We ran ωB97M-V//ωB97X-D3(BJ) on gaseous RhMeCl2 (name: dichloro(methyl)rhodium) (remark: a ground state's spin is unsure) and found that its Rh 4d share of the orbital emptied by vertical ionization is 69 %, its Cl 3p share of the orbital emptied by vertical ionization is 18 %, its Rh 5s share of the orbital emptied by vertical ionization is 8 %, its C 2p share of the orbital emptied by vertical ionization is 4 % and its root-mean-square radius of the orbital emptied by vertical ionization is 1.4 Å. We ran ωB97M-V//ωB97X-D3(BJ) on gaseous RhCl(NH2) (name: amidochlororhodium) (remark: a ground state's spin is unsure) and found that its Rh 4d share of the orbital emptied by vertical ionization is 74 %, its Cl 3p share of the orbital emptied by vertical ionization is 25 % and its root-mean-square radius of the orbital emptied by vertical ionization is 1.4 Å. We ran ωB97M-V//ωB97X-D3(BJ) on gaseous Rh(chd) (name: (1,3-cyclohexadiene)rhodium) and found that its Rh 4d share of the orbital emptied by vertical ionization is 53 %, its C 2p share of the orbital emptied by vertical ionization is 39 %, its share of the orbital emptied by vertical ionization that lies outside the free atoms' occupied shells is 4 % and its root-mean-square radius of the orbital emptied by vertical ionization is 1.8 Å. When gaseous Rh(SiH3)(CO)3 (name: tricarbonyl(silyl)rhodium) is calculated with ωB97M-V//ωB97X-D3(BJ), the Rh 4d share of the orbital emptied by vertical ionization is 78 %, the Rh 5s share of the orbital emptied by vertical ionization is 12 %, the Si 3p share of the orbital emptied by vertical ionization is 6 % and the root-mean-square radius of the orbital emptied by vertical ionization is 1.3 Å. When gaseous RhBr(CO)3 (name: bromotricarbonylrhodium) is calculated with ωB97M-V//ωB97X-D3(BJ), the Rh 4d share of the orbital emptied by vertical ionization is 82 %, the Rh 5s share of the orbital emptied by vertical ionization is 12 % and the root-mean-square radius of the orbital emptied by vertical ionization is 1.2 Å.